V2PdAuS4 (P312) | PET-MAD-S 1.6 (machine-learned potential) | formation energy -0.9 eV per atom
PtGaV₆ (Pm-3, #200) | MACE-MPA-0 (machine-learned potential) | formation energy -0.3 eV per atom
WS₃ (Pm-3m, #221) | DFT (r2SCAN) | formation energy 0.0 eV per atom
palmierite-type Ba3Nb2O8 (R-3m) | MACE-MPA-0 (machine-learned potential) | formation energy -3.0 eV per atom